[r²SCAN] Ru at the Σ9 symmetric tilt boundary with GB plane (114) and tilt axis [1-10] in bcc W, one solute per 0.85 nm² of boundary area (remark: this method missed its lab check): segregation energy from a substitutional site in bulk W (negative if bound) (most stable site) = -1.51 eV